According to DFT-r2SCAN, BaIrSi3 (I4mm) has a density of 7.09 g/cm³, an energy above competing phases of 66 meV/atom, a cohesive energy of 5.19 eV/atom and a states at Fermi level of 0.34 per eV per atom. According to DFT-r2SCAN, LaI2 (I4/mmm) has a density of 5.68 g/cm³, an energy above competing phases of 32 meV/atom, a cohesive energy of 3.78 eV/atom and a states at Fermi level of 0.38 per eV per atom.